Computed values

The (1 0 0) surface of InNi₅ (space group Cmmm) (7.3 Å film) was studied in PET-OMat-S (machine-learned potential), where its surface energy equals 1.86 J/m2. Within r²SCAN, the (1 0 0) surface of AuGa₂Pt₂ (space group P4/mbm) (11.1 Å film) is found to have a surface energy of 1.25 J/m2. A (100) film of Ir₃Ni (about 8 Å thick) was studied in HSE06, where its calculated band gap equals 0.00 eV. The (1 1 0) surface of MnTaTi (space group I4mm) (10.7 Å film) was studied in LDA, where its work function equals 4.66 eV. Within r²SCAN, Mg substituting for W in tetragonal WO3 (space group P4/ncc) (1 in 8) (remark: doubtful: the cells may differ in a second way, such as a distortion that only some of them made, so their differences needn't come from the stated change) is found to have a substitution energy of 8.13 eV. The (0 0 1) surface of AuCu₈Ni₂ (space group C2/m) (11.0 Å film) was studied in EAM (force field), where its surface energy equals 1.85 J/m2. The point defect Zr_In in InLa₂O₆Sc (space group P2₁/c) (1 in 4) was studied in MACE-MPA-0 (machine-learned potential), where its substitution energy equals -4.76 eV. Within vdW-DF3-opt2, the point defect In_Hg in Ag₂HgSnTe₄ (space group I4̄2m) (1 in 4) (remark: doubtful: it includes the strain energy of another functional's geometry) is found to have a substitution energy of -0.53 eV. Within HSE06, the (010) surface of AgCu2AuSn2 (space group Cmcm) (6.3 Å film) is found to have a density of states within about 0.2 eV of the Fermi level of 0.243 states/eV per atom. The point defect V_Se[0] (3-fold site) in Sb₃Se₄ (space group R3̄m) (49-atom cell) was studied in r²SCAN+D3(BJ), where its density of states within about 0.4 eV of the Fermi level equals 0.339 states/eV per atom. Within r²SCAN+rVV10, C₆Ta₃WZr₂ (space group P3̄m1) is found to have a density of states within about 0.4 eV of the Fermi level of 0.301 states/eV per atom. Pd₂Sr₂Zn₃ (space group C2/m) was studied in r²SCAN+D3(BJ)-ATM, where its calculated band gap equals 0.00 eV.